{"compound": "gaseous La(OAc)3", "system": "name: tris(acetato)lanthanum", "method": "ωB97M-V without VV10//ωB97X-D3(BJ)", "remark": "not checked against measurements", "rotationally averaged electronic polarisability in the static limit [Å3]": 18.8}
{"compound": "amorphous In-Ga-Zn-O (In:Ga:Zn = 4:1:1)", "system": "Zn atom (neighbours O at 1.94, 1.96 and 2.22 Å; H at 1.60 Å; nearest metal In at 2.79 Å; 1.6 Å from the defect) at an O vacancy with one H 2.9 Å away (charge -1; as H on metal; the missing O was bonded to 3 In and 1 Zn; the metals nearest to the vacant site are In at 1.9 Å, In at 2.1 Å, Zn at 2.2 Å, In at 2.2 Å and In at 3.6 Å)", "method": "LAK on r2SCAN geometries", "remark": "such values missed their lab check; a learned potential made the glass; it may ionize in a larger cell; metals trap two of the electrons, and in HSE06 such forms are almost never as stable as charge +1", "⁶⁷Zn NMR quadrupolar coupling parameter C_Q [MHz]": 26.9, "EFG tensor asymmetry": 0.22}
{"compound": "an O vacancy near the interface of amorphous SiO2 on monolayer MoS2", "system": "6.1 Å into the amorphous SiO2 from interface 1, at a site bonded to 2 Si", "method": "HSE06+D3(BJ)", "remark": "one site in one model; this method missed its lab check; includes rebonding", "offset ΔQ of the potential energy minima in the configuration coordinate diagram, +2/0 [amu^½ Å]": 26.2}
{"compound": "the gas-phase oxidative addition RhH(PF3)3 + SiH2Cl2 → RhH(SiH2Cl)Cl(PF3)3", "method": "PW6B95-D3(BJ)//ωB97X-D3(BJ)", "remark": "the same calculation in ωB97M-V missed its lab check on transition metals' reaction enthalpies; the path may end in a higher isomer of the product", "enthalpy change of the reaction at 298 K [kJ/mol]": -11.7}